compound  symmetry  theory  remark  result
AgCuHgGeSe4  I-4  r²SCAN + spin-orbit coupling  The undoped crystal's own electrons and holes change the coefficient by 10 μV/K or more up to 10¹⁹ per cm³ at 300 K, up to 10²⁰ at 600 K and up to 10²⁰ at 900 K, and the second set's often at heavier doping and lower temperature too. Those values, of which some even have their sign reversed, hang on the gap, and on giving electrons and holes the same relaxation time. r2SCAN can close a real gap  undoped conductivity over relaxation time (a, 300 K) 0.68 ×10¹⁸ per Ω m s; undoped conductivity over relaxation time (a, 600 K) 1.9 ×10¹⁸ per Ω m s; undoped conductivity over relaxation time (a, 900 K) 4.2 ×10¹⁸ per Ω m s; undoped conductivity over relaxation time (c, 300 K) 0.68 ×10¹⁸ per Ω m s; undoped conductivity over relaxation time (c, 600 K) 2.0 ×10¹⁸ per Ω m s; undoped conductivity over relaxation time (c, 900 K) 3.9 ×10¹⁸ per Ω m s
Ag2In2TeSe3  C2  r²SCAN + spin-orbit coupling  The undoped crystal's own electrons and holes change the coefficient by 10 μV/K or more up to 10¹⁸ per cm³ at 600 K and up to 10¹⁹ at 900 K, and the second set's often at heavier doping and lower temperature too. Those values, of which some even have their sign reversed, hang on the gap, and on giving electrons and holes the same relaxation time. r2SCAN usually makes a gap too narrow. HSE06 gives these bands a gap of 0.85 eV  undoped conductivity over relaxation time (300 K) 0.00066 ×10¹⁸ per Ω m s; undoped conductivity over relaxation time (600 K) 0.077 ×10¹⁸ per Ω m s; undoped conductivity over relaxation time (900 K) 0.48 ×10¹⁸ per Ω m s
ScAlCO  R-3m  HSE06 + spin-orbit coupling  -  undoped conductivity over relaxation time (a, 600 K) 0.00023 ×10¹⁸ per Ω m s; undoped conductivity over relaxation time (a, 900 K) 0.018 ×10¹⁸ per Ω m s; undoped conductivity over relaxation time (c, 600 K) 1.3e-05 ×10¹⁸ per Ω m s; undoped conductivity over relaxation time (c, 900 K) 0.00074 ×10¹⁸ per Ω m s
wurtzite InN  P63mc  r²SCAN + spin-orbit coupling  The undoped crystal's own electrons and holes change the coefficient by 10 μV/K or more up to 10¹⁹ per cm³ at 300 K, up to 10²⁰ at 600 K and up to 10²⁰ at 900 K, and the second set's often at heavier doping and lower temperature too. Those values, of which some even have their sign reversed, hang on the gap, and on giving electrons and holes the same relaxation time. r2SCAN usually makes a gap too narrow. HSE06 gives these bands a gap of 0.68 eV  undoped conductivity over relaxation time (a, 300 K) 0.33 ×10¹⁸ per Ω m s; undoped conductivity over relaxation time (a, 600 K) 1.2 ×10¹⁸ per Ω m s; undoped conductivity over relaxation time (a, 900 K) 2.5 ×10¹⁸ per Ω m s; undoped conductivity over relaxation time (c, 300 K) 0.32 ×10¹⁸ per Ω m s; undoped conductivity over relaxation time (c, 600 K) 1.3 ×10¹⁸ per Ω m s; undoped conductivity over relaxation time (c, 900 K) 2.6 ×10¹⁸ per Ω m s